Calculated properties

CaAl2TaN4 (calcium aluminum tantalum nitride) in P-3m1; r2SCAN+rVV10; energy of formation -1.40 eV/atom
Li3ClF2 in I4/mmm; r2SCAN; energy of formation -2.77 eV/atom
intermetallic Zr3Pb in Cmcm; r2SCAN; energy of formation -0.23 eV/atom
BaVO2(PO4) in C2; r2SCAN; energy of formation -2.78 eV/atom
BiSn2Se3Br in Cm; r2SCAN+rVV10; energy of formation -0.49 eV/atom
Hg2CdTe2I2 in I212121; r2SCAN+rVV10; energy of formation -0.39 eV/atom
intermetallic Li3Pd4Pb in I4/mmm; r2SCAN; energy of formation -0.44 eV/atom
Zr3In in Pm-3m; r2SCAN; energy of formation -0.30 eV/atom
CsRbS (cesium rubidium sulfide) in Pnma; r2SCAN+rVV10; energy of formation -1.27 eV/atom
TiRh in Cmcm; r2SCAN; energy of formation -0.81 eV/atom; vs measured: TiRh (phase not stated): formation enthalpy -143 kJ/mol (calorimetry at 1400 K, high-temperature mixing calorimetry)
lead uranate in R-3m; r2SCAN; energy of formation -2.65 eV/atom
intermetallic LiPd6ZnIn4 in P-3m1; r2SCAN; energy of formation -0.59 eV/atom
BaBe2Cl6 in C2; r2SCAN; energy of formation -2.06 eV/atom
intermetallic Pt3Al4 in P4/mmm; r2SCAN; energy of formation -0.94 eV/atom
NiSbTe in P3m1; r2SCAN+rVV10; energy of formation -0.20 eV/atom
elpasolite Cs2KCoF6, non-spin-polarized; r2SCAN+U; energy of formation -2.77 eV/atom